First-principles data

Crystal	Space group	Case	Theory	Result
BaSnF4	P4/nmm, tetragonal	-	PBE+D3(BJ)	mean atomic volume 18 Å3/atom
ZrTa4C5	C2/m	neutral Ta vacancy (site 2 of 2), 30-atom cell, from the pure elements	MACE-MPA-0 (machine-learned potential)	formation enthalpy 5.2 eV
CuPt-ordered InGaAs2	R3m, rhombohedral	(11-20) surface, film 10.4 angstroms in thickness	PBEsol+D3	ionisation energy 4.9 eV
SnPtSe4	Imma, orthorhombic	-	HSE	calculated largest gap near EF 1.049 eV; calculated occupied-unoccupied gap 1.049 eV